Simulation summary

r2SCAN+rVV10//rev-vdW-DF2 run on reaction Zr(MeCp)2* → Zr(MeCp)* + (MeCp)* on Si-terminated ZrSi2(021) (axes c < a < b) (remark: this method puts whole depositions too far uphill) finished: reaction energy with each species adsorbed separately = -0.33 eV